DFT results

r2SCAN+rVV10 run on Li2MgSnSe4 in P21, (101) surface finished: VBM depth below vacuum = 5.9 eV
r2SCAN+D4 run on K2BaO2 in #166, (0001) surface plane finished: VBM depth below vacuum = 1.3 eV
r2SCAN+rVV10 run on tetragonal As2O5, (1 0 0) surface plane finished: VBM depth below vacuum = 9.4 eV
r2SCAN+rVV10 run on CdBe4Te5 in #82, (1 2 0) surface plane finished: VBM depth below vacuum = 5.5 eV
r2SCAN run on Ba3IF5 in #129, (0 0 1) surface plane finished: VBM depth below vacuum = 7.2 eV
r2SCAN+rVV10 run on TeF6 in #148, (0001) surface plane finished: VBM depth below vacuum = 11.2 eV
r2SCAN run on marcasite LiO2 in #58, (1 0 1) surface plane finished: VBM depth below vacuum = 4.6 eV
r2SCAN run on NiIrAsSe3 in #7, (0 1 0) surface plane finished: VBM depth below vacuum = 5.0 eV
r2SCAN run on La2Zn2O5 in #62, (1 0 0) surface plane finished: VBM depth below vacuum = 5.0 eV
r2SCAN+rVV10 run on SrSnTe2 in #166, (10-14) surface plane finished: VBM depth below vacuum = 4.3 eV
r2SCAN+rVV10 run on CdAl2SiSb4 in I-42m, (102) surface finished: VBM depth below vacuum = 5.0 eV
r2SCAN+U+rVV10 run on CuCrO4 in #63, (0 1 0) surface plane finished: VBM depth below vacuum = 8.5 eV
r2SCAN run on CdAlAsS in Pmn21, (010) surface finished: VBM depth below vacuum = 5.4 eV
r2SCAN run on BeAl2C2 in R3m, (11-20) surface finished: VBM depth below vacuum = 5.0 eV
r2SCAN run on Na2O in #62, (0 0 1) surface plane finished: VBM depth below vacuum = 3.0 eV
r2SCAN run on Ca3Al3NbSi2O14 in #150, (10-10) surface plane finished: VBM depth below vacuum = 6.7 eV
r2SCAN run on Mg2CdSe3 in P-3m1, (10-12) surface finished: VBM depth below vacuum = 5.4 eV
r2SCAN+rVV10 run on Sr3BSbN2 in #221, (1 1 0) surface plane finished: VBM depth below vacuum = 2.6 eV
r2SCAN run on KCdAlP2 in #10, (1 1 -1) surface plane finished: VBM depth below vacuum = 4.0 eV
r2SCAN+rVV10 run on Ag2S3 in Fdd2, (010) surface finished: VBM depth below vacuum = 5.3 eV
r2SCAN run on Sc3C2 in #12, (3 1 1) surface plane finished: VBM depth below vacuum = 3.5 eV
r2SCAN+rVV10 run on Ga2SeS2 in #36, (0 1 0) surface plane finished: VBM depth below vacuum = 6.6 eV
r2SCAN run on forsterite (Mg2SiO4) in Pnma, (100) surface finished: VBM depth below vacuum = 5.8 eV
r2SCAN run on Aurivillius-phase SrBi2Ta2O9 in #36, (1 0 0) surface plane finished: VBM depth below vacuum = 7.7 eV
r2SCAN run on CaPaBi2 in R-3m, (10-14) surface finished: VBM depth below vacuum = 4.0 eV
r2SCAN run on SrFe2As2 in #139, (0 0 1) surface plane finished: VBM depth below vacuum = 1.3 eV
r2SCAN+rVV10 run on In2SiSe4 in #23, (0 1 0) surface plane finished: VBM depth below vacuum = 5.6 eV
r2SCAN+rVV10 run on AlGeSe in P-3m1, (0001) surface finished: VBM depth below vacuum = 4.5 eV
r2SCAN+rVV10 run on ZnGa2GeAs4 in #121, (1 0 2) surface plane finished: VBM depth below vacuum = 5.1 eV
r2SCAN run on RaTiO3 in #57, (1 2 0) surface plane finished: VBM depth below vacuum = 6.1 eV
r2SCAN run on Cs3Ga3Te2S4 in #15, (0 1 0) surface plane finished: VBM depth below vacuum = 4.7 eV
r2SCAN run on MoTeO6 in R-3, (10-10) surface finished: VBM depth below vacuum = 8.3 eV